First-principles data

According to r2SCAN+rVV10, HfCl4 adsorbed on a full inhibitor layer of 1-hexyne (bound by BuCCH + OH* → C6H9* + H2O; 5.0 per nm²) on amorphous HfO<sub>2</sub> film surface with an areal OH density of 6.7/nm² (1.19 nm² of surface per supercell) (remark: one patch of a glass that a learned potential made) has a shortest distance from the molecule's Hf to an inhibitor's H of 2.73 Å, a height of the precursor's Hf above the undisturbed layer's top heavy atom of -0.6 Å and a net Bader charge of the adsorbed molecule of -0.01 e. At the r2SCAN+rVV10 level, HfCl4 adsorbed on a full inhibitor layer of butanethiol (bound by BuSH → C4H9S* + ½ H2; 7.0 per nm²), less one molecule per cell, on pristine Rh(111) (0.99 nm² of surface per supercell) (remark: r2SCAN+rVV10's magnetism here may be an artefact; the reference layer relaxed to a lower form) shows a shortest distance from the molecule's Hf to an inhibitor's H of 2.98 Å, a height of the precursor's Hf above the undisturbed layer's top heavy atom of 2.9 Å and a net Bader charge of the adsorbed molecule of -0.01 e. According to r2SCAN+rVV10, HfCl4 adsorbed on a full inhibitor layer of 1-octanethiol (bound by OctSH → C8H17S* + ½ H2; 6.1 per nm²) on pristine W(110) (1.48 nm² of surface per supercell) has a shortest distance from the molecule's Hf to an inhibitor's H of 2.84 Å, a height of the precursor's Hf above the undisturbed layer's top heavy atom of 3.6 Å and a net Bader charge of the adsorbed molecule of -0.01 e. According to r2SCAN+rVV10, tetrakis(dimethylamido)hafnium adsorbed on a full inhibitor layer of butyltrihydroxysilane (bound by Si(nBu)(OH)3 → SiC4H11O3* + ½ H2; 5.4 per nm²) on bare Cu(111) (1.48 nm² cell) (remark: the reference layer relaxed to a lower form) has a shortest distance from the molecule's Hf to an inhibitor's H of 3.00 Å, a height of the precursor's Hf above the undisturbed layer's top heavy atom of 3.8 Å and a net Bader charge of the adsorbed molecule of 0.02 e.